When C30H10F6N2O4S2 (P21/c) (at 2 GPa) is calculated with MACE-MPA-0+D3(BJ) (machine-learned potential), the frequency of the lowest Γ-point optical mode (negative values denote imaginary frequencies) is 37.60 cm⁻¹.
When BaRuF6 (R-3m) is calculated with SevenNet-0 (machine-learned potential), the frequency of the lowest Γ-point optical mode (negative values denote imaginary frequencies) is -54.52 cm⁻¹.
When CS2 (P42/mnm) (at 0.5 GPa) is calculated with LDA, the frequency of the lowest Γ-point optical mode (negative values denote imaginary frequencies) is 63.38 cm⁻¹.
We ran rVV10 on C14H8S6 (P21/c) (pressure: 3 GPa) and found that its frequency of the lowest Γ-point optical mode (negative values denote imaginary frequencies) is 18.58 cm⁻¹.